niobium tungsten oxide NbWO<sub>4</sub> [Cmmm]
functional: PBE
density of states within about 0.2 eV of the Fermi level: 0.501 states/eV per atom

magnesium cadmium tin selenide MgCdSn<sub>2</sub>Se<sub>4</sub> [Cmmm], +0.8% [001] uniaxial strain
functional: PBE+D3(BJ)
density of states within about 0.2 eV of the Fermi level: 0.144 states/eV per atom

SnSi<sub>3</sub>CGe<sub>3</sub> [Amm2], ε = +2% along [010], all other strain components zero
functional: PBEsol
density of states within about 0.2 eV of the Fermi level: 0.253 states/eV per atom

bismuth antimonide BiSb<sub>6</sub> [C2/m]
functional: PBEsol
density of states within about 0.2 eV of the Fermi level: 0.508 states/eV per atom

WReS4 [P-6m2]
functional: LDA (VWN)
density of states within about 0.2 eV of the Fermi level: 0.590 states/eV per atom
spin polarisation near the Fermi level: 8.14 %
largest spin moment on one atom: 0.233 μB

Mn<sub>2</sub>AsP<sub>2</sub> [P6<sub>3</sub>/mmc]
functional: optB88-vdW
density of states within about 0.2 eV of the Fermi level: 0.720 states/eV per atom

rock-salt TiN [Fm-3m]
functional: WC
density of states within about 0.2 eV of the Fermi level: 0.410 states/eV per atom
mean Fermi velocity: 7.205 10⁵ m/s

cobalt manganese oxide CoMnO<sub>3</sub> [R-3], -0.8% (0001) biaxial strain
functional: LDA
remark: not the ground state
density of states within about 0.2 eV of the Fermi level: 0.676 states/eV per atom
spin polarisation near the Fermi level: -78.62 %
largest spin moment on one atom: 2.892 μB

PdNiGe2 [Pmn21]
functional: PBE
density of states within about 0.2 eV of the Fermi level: 0.331 states/eV per atom

intermetallic AuAg<sub>2</sub>Bi<sub>2</sub> [Cmce], +1.2% (100) biaxial strain
functional: PBEsol
remark: doubtful
density of states within about 0.2 eV of the Fermi level: 0.415 states/eV per atom

palladium, P = 7.5 GPa
functional: r2SCAN
density of states within about 0.2 eV of the Fermi level: 1.949 states/eV per atom
mean Fermi velocity: 3.096 10⁵ m/s

cobalt palladium silicide CoPdSi<sub>2</sub> [P2<sub>1</sub>], -1.2% [100] uniaxial strain
functional: PBEsol
density of states within about 0.2 eV of the Fermi level: 0.423 states/eV per atom
energy relative to the unstrained cell: 0.866 meV/atom
uniaxial stress, positive in tension: -1.901 GPa